DFT results

At the DFT-HSE06 level, the Sr–Ta complex (Sr_Hf–Ta_Hf) in ferroelectric orthorhombic HfO2 (remark: the host may rearrange around Sr_Hf–Ta_Hf(+2)) shows a total magnetic moment in charge state +2 of 1 μ_B.
According to DFT-HSE06, the N–N complex (N_O–N_O) in α-Al2O3 (remark: the host may rearrange around N_O–N_O(+3)) has a total magnetic moment in charge state +3 of 1 μ_B.
At the DFT-HSE06 level, the C–Cl complex (C_O–Cl_O) in monoclinic ZrO2 (P21/c, no. 14) (remark: the host may rearrange around C_O–Cl_O(+7); C_O–Cl_O(+7) may not be converged; a level of C_O–Cl_O may be missing) shows a total magnetic moment in charge state +7 of 0 μ_B.
At the DFT-HSE06 level, the P–vacancy pair (P_Si–V_Si) in diamond cubic Si (remark: another spin is within 0.1 eV) shows a total magnetic moment in charge state -1 of 0 μ_B.
According to DFT-HSE06, N on C's site next to interstitial N in 4H-SiC (P63mc) has a total magnetic moment in charge state +2 of 0 μ_B, a total magnetic moment in charge state +1 of 1 μ_B and a total magnetic moment in charge state 0 of 0 μ_B.